{"compound": "Al2 Pd1 Pt2 Zn1 Zr3", "space_group": "Amm2", "method": "r2SCAN", "main component V_zz of the EFG tensor at Pt [×10²¹ V/m²]": 39.5, "EFG asymmetry parameter η at the Pt site": 0.07}
{"compound": "Au1 Hf1 In1 Mg1", "space_group": "P4mm", "method": "r2SCAN", "main component V_zz of the EFG tensor at Au [×10²¹ V/m²]": 1.34, "EFG asymmetry parameter η at the Au site": 0.00, "Au quadrupolar coupling constant C_Q (absolute value) [MHz]": 17.7, "Au NQR frequency ν_NQR (highest line) [MHz]": 8.83}
{"compound": "Ca2 Pt2 Zn1", "space_group": "C2/c", "method": "r2SCAN", "main component V_zz of the EFG tensor at Pt [×10²¹ V/m²]": -37.3, "EFG asymmetry parameter η at the Pt site": 0.65}
{"compound": "Y2Ir2Ga3", "space_group": "C2/m", "method": "r2SCAN", "main component V_zz of the EFG tensor at Ir [×10²¹ V/m²]": 16.1, "EFG asymmetry parameter η at the Ir site": 0.65, "Ir quadrupolar coupling constant C_Q (absolute value) [MHz]": 318, "Ir NQR frequency ν_NQR (highest line) [MHz]": 170}
{"compound": "Au1 Pt1 Y2", "space_group": "P21/m", "method": "r2SCAN", "main component V_zz of the EFG tensor at Pt [×10²¹ V/m²]": -13.5, "EFG asymmetry parameter η at the Pt site": 0.96, "main component V_zz of the EFG tensor at Au [×10²¹ V/m²]": 16.3, "EFG asymmetry parameter η at the Au site": 0.82, "Au quadrupolar coupling constant C_Q (absolute value) [MHz]": 215, "Au NQR frequency ν_NQR (highest line) [MHz]": 119}
{"compound": "ThAu2Ge2", "space_group": "I4/mmm", "method": "r2SCAN", "main component V_zz of the EFG tensor at Th [×10²¹ V/m²]": -1.66, "Th quadrupolar coupling constant C_Q (absolute value) [MHz]": 124, "Th NQR frequency ν_NQR (highest line) [MHz]": 37.3, "main component V_zz of the EFG tensor at Au [×10²¹ V/m²]": -12.9, "EFG asymmetry parameter η at the Au site": 0.00}
{"compound": "Ge2 Pt1 Sc2", "space_group": "P4/mbm", "method": "r2SCAN", "main component V_zz of the EFG tensor at Pt [×10²¹ V/m²]": -13.7, "EFG asymmetry parameter η at the Pt site": 0.00}
{"compound": "HfRhPdPt", "space_group": "Pmmm", "method": "r2SCAN", "main component V_zz of the EFG tensor at Pt [×10²¹ V/m²]": -10.8, "EFG asymmetry parameter η at the Pt site": 0.32}